Simulation summary

Q: What does rev-vdW-DF2 give for the band of the Si-F stretch of F bonded to Si (the lower in wavenumber of 2 such; one mode per cell) on α-quartz SiO2(0001) with 9.7 F per nm² (1.4 nm² cell) (remark: not checked against measurements)?
A: The infrared intensity (per cell, field normal to the surface) is 120 km/mol.

Q: What does DFT (PBEsol) give for the band of the antisymmetric Si-H stretch of SiH2 bonded to Cl and Ge (one mode per cell) at the reacting site after the step SiH2Cl2(g) → SiH2Cl* + Cl* (at the two atoms of one dimer (bare Si and bare Ge)) on otherwise H-covered Si(001)-2×1 (2.4 nm² cell) (remark: not checked against measurements; the product may have lower forms)?
A: The infrared intensity (per cell, field normal to the surface) is 0.0 km/mol.